DFT results

compound, symmetry, system, functional, result
CaS2, I4/mcm, on the lattice of BaS2, DD-PBE0, computed smallest valence-to-conduction band gap at the same k-point 3.014 eV
A15 Nb3Si, Pm-3n, -, TM, enthalpy of formation -0.47 eV per atom
NbFr2OF5, I4mm, -4.5% uniaxial strain along [100], r2SCAN, average volume per atom 22.7 Å^3/atom
HfNi6Al, P-6m2, -, r2SCAN, ρ(300 K) 31.5 μΩ·cm